Simulation summary

| formula | case | method | remark | result |
|---|---|---|---|---|
| the aqueous cleavage of the Si-O bond of Si(OSiH3)2(CH3)-OSiH3 (a cluster model of a low-k organosilicate) by F⁻ | 3 further explicit waters, etchant at 1 mol/L, associative path | r2SCAN-D4/SMD//B3LYP-D4 | this method missed its lab check; the change with temperature is unreliable | base-10 logarithm of the per-bond Eyring rate in s⁻¹ at 80 °C and an etchant concentration of 1 mol L⁻¹ 0.0 |
| aqueous-phase reaction of OH⁻ with Si(OH)₃-SiH₃ (Si cluster model) that breaks the Si-Si bond | 2 further explicit waters, etchant at 1 mol/L, associative path | DLPNO-CCSD(T)/CBS//B3LYP-D4 plus ωB97M-V/SMD solvation | this method missed its lab check; the change with temperature is unreliable | base-10 logarithm of the per-bond Eyring rate in s⁻¹ at 80 °C and an etchant concentration of 1 mol L⁻¹ 5.1 |
| Si-O bond breaking by aqueous N(CH₃)₄⁺ OH⁻ etchant in the Si(OSiH₃)₂(CH₃)-OSiH₃ cluster model of low-k carbon-doped oxide | 3 further explicit waters, etchant at 1 mol/L, its parts already together, associative path | ωB97M-V/C-PCM//B3LYP-D4 | this method missed its lab check; the change with temperature is unreliable | log10 of the pseudo-first-order Eyring rate constant per bond in s⁻¹ at 80 °C and 1 mol/L preassociated etchant 3.4 |
| Si–C bond cleavage by aqueous HF₂⁻ in the low-k organosilicate cluster model SiF₃-CH₃ | 2 further explicit waters, etchant at 1 mol/L, associative path | ωB97M-V/C-PCM//B3LYP-D4 | this method missed its lab check; the change with temperature is unreliable | base-10 logarithm of the per-bond Eyring rate in s⁻¹ at 80 °C and an etchant concentration of 1 mol L⁻¹ -6.5 |
| OH⁻ attack on a Si(CH₃)₃-NHSiH₃ cluster representing SiCN with Si–N bond rupture in aqueous medium | 3 further explicit waters, etchant at 1 mol/L, associative path | PBE0-D3(BJ)/SMD//B3LYP-D4 | this method missed its lab check; the change with temperature is unreliable; ωB97M-V's Si-N barriers are far below those from measured etch rates | base-10 logarithm of the per-bond Eyring rate in s⁻¹ at 80 °C and an etchant concentration of 1 mol L⁻¹ -3.2 |
| hydrolysis of the Si–O bond in the SiO₂ cluster model SiF₃-OSiF₃ by H2O in aqueous solution | 3 further explicit waters, in pure water, associative path | ωB97M-V/C-PCM//B3LYP-D4 | this method missed its lab check; the change with temperature is unreliable | common logarithm of the transition-state theory (TST) rate per bond per second in pure water at 80 °C 7.7; common logarithm of the transition-state theory (TST) rate per bond per second in pure water at 160 °C 7.0 |
| aqueous cleavage of the Si-O bond of Si(C3H7)(OH)2-OSiH3 (a cluster model of a low-k film or a silane's monolayer) by water (helped by H3PO4) | 3 further explicit waters, etchant at 1 mol/L, associative path | PBE0-D3(BJ)/SMD//B3LYP-D4 | this method missed its lab check; the change with temperature is unreliable | base-10 logarithm of the per-bond Eyring rate in s⁻¹ at 80 °C and an etchant concentration of 1 mol L⁻¹ -2.4; base-10 logarithm of the per-bond Eyring rate in s⁻¹ at 160 °C and an etchant concentration of 1 mol L⁻¹ -1.5 |
| Ge(OH)₃-NH₂ + HF₂⁻ reaction in water (Ge–N cleavage, cluster model of an oxidized Ge nitride surface) | 3 further explicit waters, etchant at 1 mol/L, associative path | PBE0-D3(BJ)/SMD//B3LYP-D4 | this method missed its lab check; the change with temperature is unreliable | base-10 logarithm of the per-bond Eyring rate in s⁻¹ at 80 °C and an etchant concentration of 1 mol L⁻¹ 7.3 |
| HF-induced splitting of Sn(OH)₃-OSn(OH)₃ (SnO₂ model cluster) at its Sn–O bond under aqueous conditions | no further explicit waters, etchant at 1 mol/L, a path on which the metal first binds the new group | ωB97M-V/C-PCM//B3LYP-D4 | this method missed its lab check; the change with temperature is unreliable; the metal has fewer neighbors than in many solids, so may react far more easily than its film; the metal may hold too few waters; ωB97M-V's barriers on metals are below measured ones; forms with a further bridge, which can be much lower, were left out | base-10 logarithm of the per-bond Eyring rate in s⁻¹ at 80 °C and an etchant concentration of 1 mol L⁻¹ 3.0 |
| the aqueous oxidation of the Si-Ge bond of Si(GeH3)3-GeH3 (a cluster model of SiGe) by peracetic acid | 3 further explicit waters, etchant at 1 mol/L, one-step oxidation | PBE0-D3(BJ)/SMD//B3LYP-D4 | this method missed its lab check; the change with temperature is unreliable; ωB97M-V's barriers for Ge and SiGe are far above those from measured etch rates | base-10 logarithm of the per-bond Eyring rate in s⁻¹ at 80 °C and an etchant concentration of 1 mol L⁻¹ -6.2 |
| OH⁻ attack on a Si(SiH₃)₂(OH)-GeH₃ cluster representing SiGe with Si–Ge bond rupture in aqueous medium | 3 further explicit waters, etchant at 1 mol/L, direct path with no adduct | r2SCAN-D4/SMD//B3LYP-D4 | this method missed its lab check; the change with temperature is unreliable; ωB97M-V's barriers for Ge and SiGe are far above those from measured etch rates | base-10 logarithm of the per-bond Eyring rate in s⁻¹ at 80 °C and an etchant concentration of 1 mol L⁻¹ 3.7 |
| aqueous cleavage of the Si-H bond of Si-H on the dimer of a nine-atom cage cut from Si(100) and capped with H (a cluster model of silicon) by water | 3 further explicit waters, in pure water, associative path | r2SCAN-D4/SMD//B3LYP-D4 | this method missed its lab check; the change with temperature is unreliable | common logarithm of the transition-state theory (TST) rate per bond per second in pure water at 80 °C -5.6; common logarithm of the transition-state theory (TST) rate per bond per second in pure water at 160 °C -3.8 |
| acid hydrolysis of the Si–O bond in the SiO₂ cluster model Si(OH)₃-OSi(OH)₃ by aqueous H₃O⁺ | no further explicit waters, etchant at 1 mol/L, associative path | DLPNO-CCSD(T)/CBS//B3LYP-D4 plus ωB97M-V/SMD solvation | this method missed its lab check; the change with temperature is unreliable; with so few waters the separated reactants lie too high, so the etchant seems too reactive | base-10 logarithm of the per-bond Eyring rate in s⁻¹ at 80 °C and an etchant concentration of 1 mol L⁻¹ -0.6; base-10 logarithm of the per-bond Eyring rate in s⁻¹ at 160 °C and an etchant concentration of 1 mol L⁻¹ 1.8 |
| aqueous Si-N acid hydrolysis of Si(NH₂)₂(OH)-NHSiH₃ (SiN cluster model) with H₃O⁺ | no further explicit waters, etchant at 1 mol/L, associative path | DLPNO-CCSD(T)/CBS//B3LYP-D4 plus ωB97M-V/SMD solvation | this method missed its lab check; the change with temperature is unreliable; probably overstates the barrier, as another protonated group would leave first; with so few waters the separated reactants lie too high, so the etchant seems too reactive; ωB97M-V's Si-N barriers are far below those from measured etch rates | base-10 logarithm of the per-bond Eyring rate in s⁻¹ at 80 °C and an etchant concentration of 1 mol L⁻¹ -6.2; base-10 logarithm of the per-bond Eyring rate in s⁻¹ at 160 °C and an etchant concentration of 1 mol L⁻¹ -2.7 |
| aqueous cleavage of the Ti-N bond of Ti(OOH)(OH)2-NHTi(OH)3 (a cluster model of titanium nitride in peroxide) by F⁻ | 3 further explicit waters, etchant at 1 mol/L, a path on which the metal first binds the new group | LC-ωPBE-D3(BJ)/SMD//B3LYP-D4 | this method missed its lab check; the change with temperature is unreliable; the metal has fewer neighbors than in many solids, so may react far more easily than its film; the metal may hold too few waters; ωB97M-V's barriers on metals are below measured ones; forms with a further bridge, which can be much lower, were left out | base-10 logarithm of the per-bond Eyring rate in s⁻¹ at 80 °C and an etchant concentration of 1 mol L⁻¹ 5.3 |
| Si-Si oxidation by H₂O₂(aq) at SiH₂-Si (edge of H-passivated Si10 cage, Si(100) cluster model) | 3 further explicit waters, etchant at 1 mol/L, multistep oxidation | PBE0-D3(BJ)/SMD//B3LYP-D4 | this method missed its lab check; the change with temperature is unreliable; a lower path may exist | base-10 logarithm of the per-bond Eyring rate in s⁻¹ at 80 °C and an etchant concentration of 1 mol L⁻¹ -7.2 |
| hydrolysis of the Si–O bond in the SiO₂ cluster model Si(OH)₃-OSiH₃ by H2O in aqueous solution | 2 further explicit waters, in pure water, associative path | LC-ωPBE-D3(BJ)/SMD//B3LYP-D4 | this method missed its lab check; the change with temperature is unreliable | common logarithm of the transition-state theory (TST) rate per bond per second in pure water at 80 °C -2.7; common logarithm of the transition-state theory (TST) rate per bond per second in pure water at 160 °C -1.8 |
| the aqueous cleavage of the Si-O bond of Si(OSiH3)2(OH)-OSiH3 (a cluster model of SiO2) by water | 3 further explicit waters, in pure water, associative path | PBE0-D3(BJ)/SMD//B3LYP-D4 | this method missed its lab check; the change with temperature is unreliable | common logarithm of the transition-state theory (TST) rate per bond per second in pure water at 80 °C -0.6; common logarithm of the transition-state theory (TST) rate per bond per second in pure water at 160 °C 0.0 |
| the aqueous cleavage of the B-O bond of [B(OH)F2-OSiH3]⁻ (a cluster model of borosilicate glass) by HF with H3O⁺ | 3 further explicit waters, etchant at 1 mol/L, its parts already together, dissociative path | DLPNO-CCSD(T)/CBS//B3LYP-D4 plus ωB97M-V/SMD solvation | this method missed its lab check; the change with temperature is unreliable | log10 of the pseudo-first-order Eyring rate constant per bond in s⁻¹ at 80 °C and 1 mol/L preassociated etchant 6.5 |
| aqueous cleavage of the Si-N bond of SiCl(OH)2-NHSiH3 (a cluster model of nitride with leftover Cl) by OH⁻ | 3 further explicit waters, etchant at 1 mol/L, associative path | PBE0-D3(BJ)/SMD//B3LYP-D4 | this method missed its lab check; the change with temperature is unreliable; a lower path may exist; ωB97M-V's Si-N barriers are far below those from measured etch rates | base-10 logarithm of the per-bond Eyring rate in s⁻¹ at 80 °C and an etchant concentration of 1 mol L⁻¹ 2.8 |
| the aqueous cleavage of the Hf-N bond of Hf(NH2)3-NHHf(NH2)3 (a cluster model of a nitrogen-rich nitride of Hf) by H3PO4 | 3 further explicit waters, etchant at 1 mol/L, a path on which the metal first binds the new group | r2SCAN-D4/SMD//B3LYP-D4 | this method missed its lab check; the change with temperature is unreliable; another path, with a much lower barrier, may be taken instead; the metal has fewer neighbors than in many solids, so may react far more easily than its film; the metal may hold too few waters; ωB97M-V's barriers on metals are below measured ones; forms with a further bridge, which can be much lower, were left out | base-10 logarithm of the per-bond Eyring rate in s⁻¹ at 80 °C and an etchant concentration of 1 mol L⁻¹ 1.8; base-10 logarithm of the per-bond Eyring rate in s⁻¹ at 160 °C and an etchant concentration of 1 mol L⁻¹ 3.9 |
| aqueous cleavage of the Si-O bond of Si(OH)3-OAl(OH)3⁻ (a cluster model of a silicate of Al) by acid hydrolysis with H3O⁺ | 3 further explicit waters, etchant at 1 mol/L, associative path | r2SCAN-D4/SMD//B3LYP-D4 | this method missed its lab check; the change with temperature is unreliable; the metal has fewer neighbors than in many solids, so may react far more easily than its film; the metal may hold too few waters; forms with a further bridge, which can be much lower, were left out | base-10 logarithm of the per-bond Eyring rate in s⁻¹ at 80 °C and an etchant concentration of 1 mol L⁻¹ 0.9; base-10 logarithm of the per-bond Eyring rate in s⁻¹ at 160 °C and an etchant concentration of 1 mol L⁻¹ 2.9 |
| In–N bond oxidation in InCl₂(H₂O)-NH₂ (InN cluster model) by aqueous H₂O₂ | 3 further explicit waters, etchant at 1 mol/L, multistep oxidation | PBE0-D3(BJ)/SMD//B3LYP-D4 | this method missed its lab check; the change with temperature is unreliable; the metal has fewer neighbors than in many solids, so may react far more easily than its film; the metal may hold too few waters; ωB97M-V's barriers on metals are below measured ones | base-10 logarithm of the per-bond Eyring rate in s⁻¹ at 80 °C and an etchant concentration of 1 mol L⁻¹ -8.4 |
| the aqueous cleavage of the Si-F bond of Si(OH)2F-F by water (helped by HF) | 3 further explicit waters, etchant at 1 mol/L, associative path | ωB97M-V/C-PCM//B3LYP-D4 | this method missed its lab check; the change with temperature is unreliable | base-10 logarithm of the per-bond Eyring rate in s⁻¹ at 80 °C and an etchant concentration of 1 mol L⁻¹ 0.9 |